Simulation summary

1. CoNi3Si8 (Cmmm), neutral Si-on-Ni antisite (site 1 of 2), 24-atom cell: PBE density of states within about 0.4 eV of the Fermi level 0.280 states/eV per atom
2. intermetallic Tc2Al (I4/mmm), neutral H at an interstitial site, 27-atom supercell: r²SCAN density of states within about 0.4 eV of the Fermi level 0.441 states/eV per atom